## orthorhombic Zr2Rh5Si3 [Cmc21, #36]
r2SCAN meta-GGA results
average QTAIM charge of Zr: 1.73 e
average QTAIM charge of Rh: -0.93 e
average QTAIM charge of Si: 0.40 e